Computed values

Task: estimate the TASK result for Hf on Si's site near the interface of orthorhombic Hf0.5Zr0.5O2(100) on amorphous SiO2 (1.2 Å into the amorphous SiO2 from interface 2, at a site bonded to 4 O) (remark: one site in one model; shallow levels aren't counted; its rebonding leaves an atom further out short of a bond).
Answer: preferred charge state with E_F at the top of the valence band of orthorhombic Hf₀.₅Zr₀.₅O₂ 2 e and favoured charge state with the Fermi level at the conduction band edge of orthorhombic Hf₀.₅Zr₀.₅O₂ 0.00 e